Simulation summary

Na3SbS4 (sodium thioantimonate) (space group P-43m)
functional: r2SCAN
heat of formation: -0.89 eV per atom

Li2PdH6 (space group Fm-3m)
functional: MS1
heat of formation: -0.25 eV per atom

Ru2CuNi (space group P4mm)
functional: HSE06
remark: doubtful: it includes the strain energy of another functional's geometry
heat of formation: 0.25 eV per atom

Mg4Se3Te (space group Cm)
functional: PBEsol
heat of formation: -1.11 eV per atom

MoTaW4 (space group Cmmm)
functional: TPSS
remark: doubtful: it includes the strain energy of another functional's geometry
heat of formation: -0.06 eV per atom

In3AlAs4 (space group P-43m)
functional: PET-OMat-S+D3(BJ) (machine-learned potential)
heat of formation: -0.22 eV per atom

Sc2TiNbGe2 (space group P-4m2)
functional: PET-OMat-S (machine-learned potential)
heat of formation: -0.70 eV per atom

Sr3CaS4 (space group Cmmm)
functional: r2SCAN+D3(BJ)-ATM
heat of formation: -2.55 eV per atom